DFT results

When La2Au2In3 in C2/m is calculated with r²SCAN, the nearest neighbours (Au–In) is 2.84 Å, the nearest neighbours (In–In) is 2.95 Å and the nearest neighbours (La–Au) is 3.20 Å.
When RhGaGe2 in Cmcm is calculated with r²SCAN, the interband ε2 (0.5 eV) is 27, the interband ε2 (0.75 eV) is 25, the interband ε2 (1 eV) is 29, the interband ε2 (1.25 eV) is 30, the interband ε2 (1.5 eV) is 34 and the interband ε2 (2 eV) is 27.